Simulation summary

HfTaGe(001) surface in I4/mmm, #139, d_slab = 14.6 Å by MACE-MPA-0 (machine-learned potential) => surface energy γ 1.65 J/m²
MnNi5Zn6 in Immm, (001) surface, 5.6 Å film by hybrid DFT (HSE06) (remark: doubtful: it includes the strain energy of another functional's geometry) => surface energy γ 1.54 J/m²
NaMg2InSe4 in I-42m, (100) surface, 9.4 Å film by r²SCAN+D3(BJ) => surface energy γ 0.75 J/m²
SrMgAuAg(11-20) surface in R3m, #160, d_slab = 7.0 Å by hybrid DFT (HSE06) (remark: doubtful: it includes the strain energy of another functional's geometry) => surface energy γ 0.70 J/m²